Calculated properties

We ran r2SCAN on a (110)-oriented surface of MnFeSn4 (No. 97) and found that its adsorption energy of intact NH3 (r²SCAN) is -0.27 eV.
When a (011)-oriented surface of Hf3Ni4Ge4 (No. 71) is calculated with r2SCAN, the adsorption energy of intact NH3 (r²SCAN) is -1.45 eV.
We ran r2SCAN on a (100)-oriented surface of Er3InN (No. 221) and found that its adsorption energy of intact NH3 (r²SCAN) is -0.96 eV.
We ran r2SCAN on a (101)-oriented surface of ordered YTe0.2Se0.8 (No. 12) and found that its adsorption energy of intact NH3 (r²SCAN) is -1.01 eV.
We ran r2SCAN on a (100)-oriented surface of Ca3MgO (No. 221) and found that its adsorption energy of intact NH3 (r²SCAN) is -0.62 eV.
We ran r2SCAN on a (10-110)-oriented surface of Ti5CN4 (No. 166) and found that its adsorption energy of intact NH3 (r²SCAN) is -0.70 eV.
We ran r2SCAN on a (10-10)-oriented surface of Sc2SbTe (No. 194) and found that its adsorption energy of intact NH3 (r²SCAN) is -1.18 eV.
We ran r2SCAN on a (0001)-oriented surface of InTi3N2 (No. 194) and found that its adsorption energy of intact NH3 (r²SCAN) is -0.53 eV.
When a (001)-oriented surface of NaBa2O (No. 67) is calculated with r2SCAN, the adsorption energy of intact NH3 (r²SCAN) is -0.54 eV.
We ran r2SCAN on a (001)-oriented surface of Mg17Al11Si (No. 8) and found that its adsorption energy of intact NH3 (r²SCAN) is -0.91 eV.
We ran r2SCAN on a (201)-oriented surface of Th2HgPb5 (No. 55) and found that its adsorption energy of intact NH3 (r²SCAN) is -1.15 eV.
We ran r2SCAN on the (110) surface of Hf3Sb (I-4) and found that its adsorption energy of intact NH3 (r²SCAN) is -1.12 eV.
When the (10-14) surface of Y2AsS (R-3m) is calculated with r2SCAN, the adsorption energy of intact NH3 (r²SCAN) is -0.94 eV.
When a (001)-oriented surface of MnFe2Ge3 (No. 65) is calculated with r2SCAN, the adsorption energy of intact NH3 (r²SCAN) is -0.56 eV.
When a (11-21)-oriented surface of MnNiP (No. 189) is calculated with r2SCAN, the adsorption energy of intact NH3 (r²SCAN) is -1.08 eV.